At the r²SCAN+U level, CrBeP₂O₇ (P2₁) shows a modulus of rigidity (G) of 38 GPa and a Young's modulus E of 95 GPa.
At the r2SCAN level, Sc3HfSi4O13N (C2/m) shows a total magnetic moment per atom of 0.0 μB/atom.
According to r²SCAN+rVV10, Cu2GaAlTe4 (I-4) has a density of 5.64 g/cm³, a decomposition energy (negative if stable) of 1 meV per atom and a cohesive energy of the solid of 3.47 eV atom⁻¹.
According to r2SCAN, chalcopyrite-type LiPN₂ has a total magnetic moment per atom of 0.0 μB/atom.
At the r²SCAN+U level, Fe₄As₂O₉ (Pbam) shows a density of 4.44 g/cm³ and a decomposition energy (negative if stable) of 14 meV per atom.
According to HSE06 with spin-orbit coupling, BiAsTe₂S (R3m) has an offset of the smallest direct gap above the band gap from the HSE06 hybrid functional with spin-orbit interaction of 0.04 eV, a valley splitting energy at the top of the valence band with the HSE06 hybrid functional of 0.000 meV and a Rashba contribution to the spin texture at the conduction band edge (HSE06) of 100 %.
According to r2SCAN, PtIrTeSe3 (P2/m) has a ΔE_f of -0.4 eV atom⁻¹.
According to r2SCAN, NiSmB₄ (Cmmm) has a modulus of rigidity (G) of 136 GPa and a Young's modulus E of 329 GPa.